Computed values

## OH-terminated α-cristobalite SiO2(101) with 4.9 single Si-OH groups per nm², band of the rock of CH3 bonded to N (mixed with the antisymmetric N-C stretch of CH3 bonded to N; the 4th highest in wavenumber of 4 such; 4 modes per cell) at the reacting site after the step O-H* + SiMe2(NMe2)2 → O-SiMe(NMe2)2* + CH4, 1.6 nm² cell
r2SCAN+rVV10 results
remark: the product may have lower forms
share of the named motion in the band: 73 %

## β-Si3N4(0001) with 6.0 NH2/nm² and 6.0 NH/nm², band of the wag of NH2 bonded to Hf and Si (mixed with the twist of NH2 bonded to Hf and Si; the highest in wavenumber of 4 such; one mode per cell) at the reacting site after the step N-H* + HfBr4 → N-HfBr3* + HBr, 1.5 nm² cell
r2SCAN+rVV10 results
remark: the product may have lower forms
share of the named motion in the band: 46 %